Compound & Space group & System & Method & Remark & Result & experiment \\
\hline
hexagonal HgCu$_5$ & P$\bar{6}$2m & - & hybrid DFT (HSE06) & - & density of states N(E) averaged over approximately E$_F$ ± 0.2 eV 0.220 states/eV per atom & - \\
CsSrBi & P4/nmm & at 3 GPa & PBEsol+D3(BJ) & - & CBM effective mass 0.17 m₀ & - \\
triclinic NaFeClBr$_3$ & P1 & - & DFT (r2SCAN) & - & highest spin moment of any atom 3.835 μ_B & - \\
carbon dioxide-I & - & - & HLE17 & doubtful & hole effective mass (harmonic mean over directions) 6.976 m₀ & - \\
Heusler Ni$_2$CuSn & - & -2% equibiaxial strain in (111) & hybrid DFT (HSE06) & - & density of states N(E) averaged over approximately E$_F$ ± 0.2 eV 0.357 states/eV per atom; Fermi-surface average of v$_F$ 9.230 10⁵ m/s; strain energy 10.60 meV/atom; mean in-plane normal stress in the tension-positive convention -6.742 GPa & - \\
orthorhombic BeMg$_2$SeTe$_2$ & Imm2 & - & DFT (PBEsol) & - & atomic volume 26.9 Å³/atom & - \\
trigonal Fe$_3$Ni$_2$ & P$\bar{3}$m1 & - & DFT (PBEsol) & - & formation energy 0.35 eV atom⁻¹ & - \\
Lu9ZnGa2 & Cmmm & - & SevenNet-0 (machine-learned potential) & doubtful: it relaxed to a cell whose proportions differ from the given one's by over 8% & atomic volume 25.7 Å³/atom & - \\
trigonal TiMoTaO$_6$ & P$\bar{3}$1c & - & MACE-MPA-0 (machine-learned potential) & - & atomic volume 11.8 Å³/atom & - \\
hexagonal close-packed ruthenium & - & - & GW (G0W0 from PBEsol) & - & density of states N(E) averaged over approximately E$_F$ ± 0.2 eV 0.755 states/eV per atom; Fermi-surface average of v$_F$ 6.769 10⁵ m/s & - \\
orthorhombic SnO (tin monoxide) & Pmn2$_1$ & +2.25% shear deformation between [100] and [001] & HSE06+D3(BJ) & - & theoretical smallest direct gap 2.760 eV & unstrained SnO (P4/nmm): smallest direct gap 2.27 eV \\
orthorhombic NbNiSi$_3$ & Cmmm & +0.8% strain applied along the [001] axis & DFT (PBEsol) & - & atomic volume 14.2 Å³/atom & - \\
tetragonal Hf$_3$Nb$_2$C$_3$N$_2$ & I4/mmm & - & SevenNet-0 (machine-learned potential) & - & elastic modulus C$_{44}$ 99.44 GPa; polycrystalline Poisson's ratio ν (Hill average) 0.289; longitudinal sound velocity v$_l$ (polycrystalline) 6.382 km/s; aggregate shear-wave velocity V$_S$ 3.476 km/s; Debye characteristic temperature from elastic data 507.3 K & - \\
hexagonal RbKNaAs & P6$_3$mc & - & DFT-LDA & - & elastic modulus C$_{33}$ 28.40 GPa; elastic modulus C$_{44}$ 9.77 GPa; polycrystalline Poisson's ratio ν (Hill average) 0.253; longitudinal sound velocity v$_l$ (polycrystalline) 3.355 km/s; aggregate shear-wave velocity V$_S$ 1.929 km/s; Debye characteristic temperature from elastic data 202.5 K & - \\
Ti7Cu & I4/mmm & - & PET-OMat-S (machine-learned potential) & - & bulk elastic modulus 104 GPa & - \\
Ca4PbO5 & I4 & - & hybrid DFT (HSE06) & - & theoretical band gap 3.47 eV & - \\